Calculations on Zn2Ag2Ba3Sb4 (P-3m1) with r²SCAN+rVV10 yield a R(450 nm) of 44 %, a R(550 nm) of 47 %, a R(633 nm) of 48 % and a R(650 nm) of 48 %.